Simulation summary

Task: estimate the DFT (PBEsol) result for C diffusion along the coincidence interface of Rh(111) with Al-terminated α-Al2O3(0001) (3:1 coincidence cell, rotation angle 30°, Al2O3 strained by -2.2% and -2.2%) (remark: the same calculation in r2SCAN missed its lab check; an idealized interface; the cell's two interfaces act on each other across the thin layer).
Answer: interstitial C E_m ∥ [-101] 1.45 eV and interstitial C E_m ∥ [1-21] 1.45 eV

Q: What does r2SCAN meta-GGA give for C grain-boundary diffusion in fcc Ag along the Σ5 (310)[001] symmetric tilt boundary (remark: this method missed its lab check)?
A: The interstitial C E_m ∥ [001] is 0.47 eV and the interstitial C E_m ∥ [1-30] is 0.79 eV.